monoclinic Ga2O3, (Be_{Ga} + Zr_{Ga}) complex, charge 0, at a 4-fold site of Ga and a 6-fold site of Ga, C1 symmetry by RPBE at r²SCAN's lattice -> mean distance from Be to 2 O neighbours (for the defect's Be) 1.649 Å